{"formula": "Cs2MgPbTe4", "sg": "#121", "xc": "DFT-r2SCAN", "lowest optical-branch frequency at the BZ center (negative for an imaginary mode) [1/cm]": 39.89}